Simulation summary

K2CdF6 [Fm-3m] | r2SCAN meta-GGA | volume: 15.7 Å3/atom
NSe2O [No. 2] | rVV10 | formation energy per atom: 0.21 eV/atom